DFT results

At the r²SCAN+rVV10 level, the reaction Si-O + HCl → Si-Cl + H-O of one molecule with one Si-O bond in a-Si2N2O (at a typical Si–O–Si linkage of 126°, breaking bond 1.64 Å, target Si bonded to 1 O and 3 N, leaving O to 2 Si) (remark: this method missed its lab check on reaction energies; a learned potential made the glass; other bonds change too) shows a reaction energy relative to the gas-phase molecule and the pristine glass (negative = exothermic) of 1.15 eV.